Relaxed structures from a DFT study of O on P's site at the P core of the 30° Shockley partial in InP (F-43m)

They can include metastable forms and reference structures, such as a clean host or a free molecule. Learned potentials proposed many of the starting structures, and made any amorphous part.

The defect in the dipole's cell (In288OP287, charge -1), relaxed in r2SCAN:
576
Lattice="22.3452 -20.4671 0.9988 21.172 20.4671 -0.9253 0 0 16.707" pbc="T T T"
P 13.006 9.791 -0.41
In 27.541 7.207 -0.25
In 15.435 10.634 -0.277
In 29.885 10.618 -0.327
P 17.897 6.398 -0.233
P 25.135 6.365 -0.193
In 20.315 7.232 -0.193
P 20.285 9.787 -0.205
P 27.492 9.756 -0.244
In 22.7 10.631 -0.197
P 15.469 13.196 -0.248
P 22.701 13.187 -0.154
In 17.894 14.046 -0.168
In 25.11 14.036 -0.189
In 25.214 3.811 -0.137
P 17.976 16.604 -0.072
P 25.173 16.588 -0.112
In 15.862 0.457 0.011
In 20.405 17.469 -0.05
P 13.549 -0.465 0.115
In 27.994 -2.981 0.228
P 32.979 -3.739 0.366
In 32.949 -6.319 0.48
In 11.015 -6.407 0.615
P 8.658 -7.328 0.654
In 6.421 -3.054 0.701
O 10.486 -4.392 0.857
In 35.421 -2.923 0.851
P 6.42 -0.48 0.895
In 4.095 0.451 1.009
P 42.971 -0.439 1.108
In 40.577 0.427 1.173
P 4.423 2.992 1.25
P 35.624 -0.391 1.285
In 6.881 3.804 1.311
P 6.93 6.369 1.422
In 35.925 3.899 1.522
P 35.963 6.451 1.56
In 9.363 7.2 1.612
P 10.026 -0.758 1.666
P 11.884 2.897 1.713
P 33.523 3.13 1.693
In 31.145 7.288 1.713
P 31.122 9.83 1.744
In 11.795 10.673 1.66
In 14.292 3.812 1.829
P 14.24 6.376 1.757
P 28.761 6.383 1.833
In 16.663 7.226 1.846
P 16.651 9.786 1.823
P 19.175 2.967 1.943
In 28.825 3.824 1.891
P 21.517 6.369 1.902
In 23.929 7.213 1.896
P 23.89 9.768 1.891
In 19.072 10.634 1.882
In 26.297 10.612 1.853
P 19.092 13.193 1.925
P 26.268 13.163 1.901
In 21.509 14.046 1.943
P 31.266 -0.452 1.978
P 26.426 2.965 1.956
In 21.587 3.812 1.963
P 21.584 16.604 2.035
In 24.006 17.462 2.001
P 24.172 -0.445 2.1
In 12.268 0.376 2.126
In 19.331 0.412 2.12
In 26.573 0.411 2.067
P 14.515 -3.806 2.185
P 21.919 -3.839 2.244
In 16.952 -2.992 2.202
P 16.931 -0.429 2.163
P 19.534 -17.479 2.301
In 21.943 -16.62 2.252
P 22.008 -14.061 2.334
In 24.425 -13.214 2.338
P 19.572 -7.233 2.339
In 21.984 -6.394 2.324
P 29.233 -3.84 2.35
In 24.333 -2.997 2.259
In 33.511 0.663 2.335
In 17.196 -13.183 2.397
P 24.445 -10.654 2.364
P 17.195 -10.63 2.42
In 19.603 -9.787 2.367
In 26.867 -9.812 2.411
P 26.855 -7.252 2.375
In 14.716 -6.342 2.408
In 31.654 -2.95 2.391
In 29.277 -6.397 2.453
In 9.886 -3.252 2.491
P 31.728 -10.688 2.556
In 12.35 -9.775 2.561
P 12.325 -7.218 2.62
P 34.165 -7.217 2.597
In 7.49 -6.454 2.746
In 36.6 -6.395 2.828
P 7.469 -3.912 2.836
In 7.874 0.359 2.822
P 36.665 -3.835 2.922
In 39.114 -3.004 3.023
P 2.985 -0.444 3.111
P 39.376 -0.454 3.244
In 0.598 0.432 3.169
In 36.985 0.381 3.355
P 8.149 2.885 3.382
P 37.099 2.967 3.574
In 10.595 3.713 3.739
P 10.585 6.302 3.722
In 34.767 7.289 3.665
In 32.381 3.986 3.811
P 32.344 6.514 3.804
In 13 7.21 3.827
P 13.005 9.786 3.768
In 29.918 10.654 3.845
P 17.883 6.371 3.946
In 27.553 7.23 3.923
P 27.517 9.784 3.93
In 15.43 10.639 3.901
P 15.456 13.203 3.93
P 15.52 2.966 3.958
P 30.036 2.966 3.966
In 17.946 3.812 4.016
In 25.213 3.815 4.036
P 25.147 6.372 3.981
In 20.302 7.218 3.985
P 20.279 9.776 3.973
In 22.693 10.628 3.983
P 22.7 13.187 4.028
In 17.883 14.045 4.015
In 25.108 14.044 4.003
In 30.122 0.386 4.105
P 22.81 2.963 4.058
P 17.954 16.604 4.119
P 25.161 16.605 4.093
In 20.379 17.465 4.133
P 27.731 -0.454 4.193
P 20.572 -0.442 4.193
In 15.656 0.418 4.221
In 22.967 0.41 4.179
P 23.138 -17.475 4.339
In 25.562 -16.619 4.341
P 18.244 -3.831 4.292
In 20.662 -2.998 4.303
In 18.32 -16.623 4.398
P 25.632 -14.06 4.432
In 20.795 -13.207 4.427
In 23.224 -9.802 4.448
P 23.202 -7.245 4.42
In 18.35 -6.382 4.421
P 25.56 -3.851 4.365
In 13.463 -3.007 4.374
In 27.98 -2.997 4.411
P 13.226 -0.449 4.363
P 18.386 -14.06 4.472
In 28.06 -13.22 4.497
P 28.093 -10.655 4.511
P 20.808 -10.647 4.453
In 15.983 -9.777 4.509
P 15.944 -7.224 4.477
In 25.622 -6.407 4.451
P 32.996 -3.727 4.541
P 13.583 -10.633 4.614
In 30.52 -9.799 4.624
P 30.534 -7.224 4.561
In 11.106 -6.376 4.715
In 32.954 -6.311 4.656
P 11.056 -3.798 4.689
P 8.719 -7.264 4.817
In 6.396 -3.005 4.958
In 35.465 -2.965 5.024
P 6.739 -0.45 5.02
In 4.3 0.422 5.147
In 33.598 0.655 5.133
P 42.891 -0.441 5.3
In 40.501 0.431 5.378
P 4.451 2.979 5.416
P 35.847 -0.466 5.489
In 6.897 3.796 5.46
P 6.938 6.365 5.58
In 35.952 3.906 5.68
P 35.971 6.456 5.742
In 9.367 7.2 5.78
In 11.795 10.675 5.835
P 11.842 2.88 5.92
P 33.567 3.105 5.868
P 14.228 6.358 5.939
In 31.136 7.295 5.91
P 31.123 9.835 5.924
In 14.272 3.791 6.023
In 28.812 3.827 6.033
P 28.754 6.386 6.006
In 16.654 7.215 6.022
P 16.646 9.777 5.996
In 26.308 10.617 6.027
P 19.187 2.973 6.118
P 26.415 2.965 6.129
In 21.598 3.817 6.138
P 21.524 6.373 6.077
In 23.936 7.217 6.069
P 23.899 9.773 6.066
In 19.068 10.626 6.059
P 19.09 13.186 6.099
P 26.294 13.17 6.076
In 21.505 14.043 6.122
P 31.471 -0.382 6.18
P 21.569 16.602 6.212
In 23.976 17.477 6.191
P 16.966 -0.439 6.266
P 24.143 -0.45 6.292
In 19.357 0.422 6.257
In 26.534 0.41 6.267
In 21.927 -16.615 6.431
P 21.897 -3.839 6.407
In 17.086 -2.996 6.406
In 24.316 -3.001 6.429
P 19.515 -17.476 6.479
P 21.999 -14.056 6.512
In 24.416 -13.203 6.516
P 24.444 -10.644 6.541
In 19.6 -9.785 6.543
P 19.565 -7.23 6.514
In 21.978 -6.393 6.501
P 14.693 -3.856 6.458
P 29.26 -3.817 6.521
In 17.202 -13.178 6.571
P 17.19 -10.623 6.596
In 26.868 -9.803 6.589
P 26.864 -7.241 6.551
In 14.751 -6.407 6.585
In 29.288 -6.38 6.628
In 31.683 -2.906 6.566
In 12.106 0.392 6.554
P 31.729 -10.689 6.73
In 12.371 -9.83 6.716
P 12.36 -7.288 6.728
P 34.162 -7.216 6.774
In 7.524 -6.457 6.928
In 9.919 -3.111 6.911
In 36.597 -6.398 7.019
P 7.521 -3.911 7.028
P 36.656 -3.84 7.131
In 39.099 -2.988 7.217
P 3.013 -0.428 7.207
In 7.687 0.435 7.249
In 0.618 0.436 7.289
P 39.316 -0.434 7.47
In 36.923 0.466 7.612
P 8.096 2.958 7.585
P 9.938 -0.638 7.745
P 37.097 3.024 7.77
In 10.568 3.736 7.941
P 10.577 6.319 7.901
In 34.76 7.284 7.851
P 13.006 9.792 7.944
In 32.365 3.904 7.958
P 32.352 6.457 7.97
In 12.997 7.217 8.005
In 29.909 10.642 8.027
P 15.555 2.975 8.133
P 29.999 2.999 8.131
P 17.894 6.389 8.122
In 27.548 7.218 8.104
P 20.284 9.783 8.149
P 27.513 9.773 8.108
In 15.434 10.634 8.078
P 15.468 13.196 8.107
In 30.178 0.451 8.21
P 22.81 2.966 8.239
In 17.966 3.835 8.19
In 25.217 3.816 8.217
P 25.142 6.371 8.16
In 20.313 7.227 8.161
In 22.699 10.629 8.159
P 22.702 13.186 8.203
In 17.892 14.047 8.191
In 25.111 14.034 8.176
P 27.784 -0.437 8.338
P 17.978 16.606 8.29
P 25.141 16.589 8.263
In 20.407 17.471 8.327
P 20.533 -0.433 8.381
In 15.858 0.437 8.374
In 22.936 0.411 8.369
P 23.142 -17.473 8.505
In 25.567 -16.618 8.503
P 18.29 -3.832 8.513
P 25.57 -3.841 8.529
In 20.695 -2.987 8.494
P 13.522 -0.481 8.485
In 18.33 -16.61 8.586
P 25.634 -14.059 8.598
In 20.796 -13.2 8.608
P 20.809 -10.641 8.63
In 23.225 -9.798 8.627
P 23.205 -7.24 8.595
In 18.356 -6.387 8.609
In 25.626 -6.398 8.625
In 13.551 -3.041 8.586
In 27.991 -2.983 8.576
P 18.386 -14.048 8.654
In 28.065 -13.231 8.663
P 28.093 -10.662 8.684
In 15.98 -9.79 8.698
P 15.95 -7.236 8.681
P 30.529 -7.228 8.738
P 32.979 -3.738 8.72
P 13.572 -10.631 8.814
In 30.517 -9.803 8.798
In 32.949 -6.318 8.833
P 11.233 -4.054 8.832
In 11.178 -6.567 8.864
P 8.738 -7.286 8.994
In 6.362 -3.012 9.134
In 35.421 -2.921 9.204
P 6.405 -0.447 9.251
In 4.073 0.463 9.366
P 42.971 -0.436 9.469
In 40.576 0.429 9.53
P 35.624 -0.389 9.639
P 4.413 3.001 9.604
In 6.868 3.825 9.665
P 6.925 6.385 9.773
In 35.924 3.907 9.886
P 35.959 6.461 9.937
P 9.989 -0.66 9.989
P 33.523 3.132 10.049
In 9.363 7.205 9.964
In 11.795 10.676 10.013
P 11.895 2.913 10.067
P 14.245 6.383 10.11
In 31.145 7.292 10.064
P 31.13 9.835 10.099
In 14.302 3.823 10.19
In 28.828 3.826 10.244
P 28.762 6.386 10.187
In 16.669 7.23 10.2
In 23.938 7.224 10.25
P 16.656 9.79 10.176
P 23.906 9.781 10.243
In 19.077 10.638 10.237
In 26.315 10.63 10.204
P 26.313 13.184 10.246
P 31.267 -0.451 10.332
P 19.184 2.977 10.299
P 26.429 2.969 10.309
In 21.596 3.822 10.317
P 21.525 6.378 10.256
P 19.099 13.197 10.28
In 21.516 14.051 10.303
In 26.576 0.415 10.419
P 21.608 16.608 10.407
In 24.039 17.462 10.405
P 16.945 -0.424 10.525
P 24.177 -0.443 10.453
In 12.253 0.396 10.504
In 19.343 0.426 10.476
In 21.941 -16.617 10.608
P 21.934 -3.838 10.585
In 17.105 -2.98 10.612
In 24.344 -2.995 10.605
P 19.532 -17.476 10.655
P 22.005 -14.058 10.687
In 24.423 -13.212 10.694
P 24.442 -10.652 10.717
In 19.6 -9.788 10.723
P 26.853 -7.251 10.727
P 19.572 -7.234 10.698
In 21.986 -6.393 10.679
P 14.72 -3.847 10.693
P 29.23 -3.839 10.7
In 31.651 -2.949 10.743
In 33.511 0.665 10.69
In 17.194 -13.182 10.755
P 17.19 -10.629 10.782
In 26.865 -9.812 10.764
In 14.75 -6.399 10.786
In 29.275 -6.396 10.806
P 31.728 -10.685 10.908
In 12.374 -9.811 10.936
In 10.004 -3.129 10.856
P 12.36 -7.269 10.986
P 34.163 -7.215 10.95
In 7.547 -6.436 11.099
In 36.598 -6.394 11.182
P 7.589 -3.888 11.158
In 7.852 0.411 11.178
P 36.663 -3.834 11.276
In 39.111 -3.002 11.38
P 2.992 -0.44 11.478
In 0.602 0.433 11.529
P 39.375 -0.453 11.599
In 36.984 0.383 11.71
P 8.144 2.922 11.734
P 37.1 2.968 11.932
In 34.761 7.318 12.046
In 10.599 3.724 12.094
P 10.587 6.311 12.074
P 13.007 9.792 12.12
In 32.382 3.994 12.165
P 32.344 6.522 12.158
In 13.002 7.217 12.18
In 29.925 10.673 12.2
P 15.526 2.967 12.312
P 30.038 2.97 12.32
P 17.889 6.377 12.3
P 25.154 6.381 12.335
In 20.308 7.226 12.339
In 27.559 7.24 12.278
P 20.291 9.786 12.325
P 27.527 9.794 12.282
In 15.432 10.642 12.254
In 22.707 10.64 12.335
P 15.458 13.206 12.283
P 22.818 2.973 12.412
In 17.95 3.817 12.372
In 25.22 3.825 12.39
P 22.729 13.2 12.377
In 17.885 14.047 12.369
In 25.142 14.063 12.352
P 27.733 -0.452 12.546
P 20.588 -0.435 12.546
In 22.978 0.42 12.532
In 30.123 0.39 12.459
P 17.956 16.605 12.473
P 25.296 16.621 12.457
In 20.382 17.465 12.491
In 15.644 0.414 12.58
P 23.139 -17.474 12.694
In 25.562 -16.618 12.702
P 18.339 -3.835 12.685
P 25.561 -3.848 12.719
In 20.732 -2.989 12.67
P 13.216 -0.454 12.724
In 18.32 -16.622 12.754
P 18.387 -14.058 12.829
P 25.632 -14.058 12.787
In 20.796 -13.206 12.783
P 20.808 -10.646 12.809
In 23.224 -9.801 12.803
P 23.203 -7.243 12.776
In 18.359 -6.387 12.79
In 25.624 -6.405 12.805
In 13.48 -3.028 12.773
In 27.981 -2.995 12.765
In 28.06 -13.217 12.856
P 28.092 -10.652 12.865
In 15.985 -9.781 12.882
P 15.953 -7.235 12.873
P 30.532 -7.223 12.914
P 32.991 -3.727 12.894
P 13.572 -10.598 13.03
In 30.519 -9.797 12.977
In 11.12 -6.322 13.039
In 32.952 -6.31 13.009
P 11.072 -3.764 13.076
P 8.742 -7.251 13.178
In 6.596 -3.029 13.368
In 35.459 -2.965 13.376
P 6.769 -0.451 13.378
In 4.327 0.412 13.51
In 33.596 0.658 13.488
P 42.892 -0.441 13.657
In 40.503 0.432 13.733
P 35.843 -0.466 13.842
P 4.459 2.973 13.77
In 6.902 3.797 13.829
P 6.94 6.366 13.938
In 35.951 3.91 14.037
P 35.973 6.46 14.104
In 9.368 7.202 14.135
P 33.567 3.108 14.221
In 11.795 10.676 14.188
P 11.84 2.885 14.267
P 14.23 6.363 14.289
In 31.145 7.315 14.262
P 16.65 9.782 14.348
P 31.127 9.857 14.282
In 14.27 3.794 14.372
In 28.817 3.836 14.386
P 21.53 6.383 14.431
P 28.762 6.396 14.36
In 16.656 7.22 14.374
In 23.942 7.228 14.422
P 23.91 9.785 14.419
In 19.073 10.631 14.41
In 26.32 10.635 14.379
P 19.099 13.19 14.449
P 26.318 13.189 14.426
P 31.471 -0.38 14.534
P 19.195 2.985 14.472
P 26.421 2.97 14.483
In 21.605 3.827 14.491
In 21.516 14.047 14.467
In 24.018 17.466 14.519
P 16.98 -0.423 14.615
P 24.149 -0.446 14.647
In 19.366 0.434 14.605
In 26.539 0.416 14.621
P 21.597 16.605 14.554
P 19.518 -17.476 14.833
In 21.93 -16.616 14.787
P 14.765 -3.824 14.819
P 21.919 -3.837 14.787
In 17.129 -2.977 14.761
In 24.332 -2.998 14.794
P 22.002 -14.057 14.866
In 17.205 -13.177 14.931
In 24.418 -13.203 14.873
P 24.446 -10.644 14.895
In 19.604 -9.786 14.903
In 26.87 -9.802 14.945
P 19.573 -7.232 14.88
P 26.865 -7.24 14.906
In 21.985 -6.392 14.86
P 29.259 -3.816 14.877
In 31.682 -2.905 14.92
In 12.096 0.402 14.939
P 17.195 -10.625 14.963
In 14.731 -6.355 14.956
In 29.289 -6.379 14.983
P 31.73 -10.687 15.083
In 12.343 -9.697 15.112
P 34.162 -7.215 15.126
P 12.29 -7.125 15.171
In 7.542 -6.393 15.285
In 36.596 -6.398 15.371
P 7.826 -3.872 15.422
P 36.652 -3.84 15.483
In 39.094 -2.989 15.566
P 3.024 -0.434 15.559
In 0.63 0.433 15.642
In 7.731 0.394 15.615
In 10.455 -3.256 15.669
P 39.315 -0.436 15.821
P 8.109 2.934 15.939
In 36.923 0.461 15.963
P 9.959 -0.709 16.146
P 37.1 3.017 16.119
In 34.753 7.309 16.199
In 10.569 3.736 16.291
In 32.366 3.91 16.312
P 10.578 6.319 16.255
P 32.351 6.463 16.323
In 12.997 7.216 16.357
P 15.561 2.994 16.479
P 30 3.002 16.484
In 17.97 3.846 16.542
In 30.178 0.454 16.564
P 22.808 2.963 16.593
In 13.187 -3.048 16.705
P 20.531 -0.433 16.732
P 27.785 -0.436 16.693
In 22.934 0.409 16.721
P 23.148 -17.476 16.858
In 18.333 -16.613 16.939
In 25.575 -16.625 16.857
P 18.28 -3.827 16.884
P 25.574 -3.84 16.896
In 20.686 -2.986 16.863
P 18.392 -14.053 17.008
P 25.638 -14.064 16.952
In 20.8 -13.202 16.962
In 28.069 -13.235 17.022
P 28.094 -10.665 17.04
P 20.815 -10.644 16.986
In 23.229 -9.798 16.982
P 15.937 -7.222 17.037
P 23.211 -7.241 16.952
In 18.345 -6.382 16.962
In 25.63 -6.397 16.981
In 15.976 -9.773 17.055
P 30.529 -7.229 17.092
P 13.562 -10.6 17.162
In 30.518 -9.804 17.152
